Simulation summary

According to HSE, Sc4InN5 (I4/m) has a calculated lowest direct bandgap of 2.519 eV.
According to r²SCAN, Mg2TiGeO6 (R3) has a hole eff. mass (directional harmonic avg.) of 1.578 m_e, a G_Hill of 98.67 GPa, a VRH Young's modulus of 251.4 GPa, a largest normal-mode wavenumber at the simulation cell's Brillouin-zone center of 710.6 cm-1, an E_mix (ref. MgTiO3 and MgGeO3, both R-3) of 24.66 meV/atom and an isotropic Poisson ratio (VRH) of 0.274.
According to GGA-PBEsol, CaRh3Ga2 (P6/mmm) (on the lattice of LaRh3Ga2) (remark: doubtful) has a mean density of states in a window of roughly ±0.2 eV centred on E_F of 0.551 states/eV per atom.
At the optB88-vdW level, Al3BN2P2 (P-4m2) (at 4 GPa) shows a calculated E_g of 0.6 eV.